monoclinic HfO2 in P21/c, Ti on Hf's site, net spin 0 μB at charge 0 and 1 μB at charge -1 / DD-r2SCAN (remark: the host also self-traps holes; such values missed their lab check) / FWHM at 0 K of the luminescence from hole capture by a centre of charge -1: 0.57 eV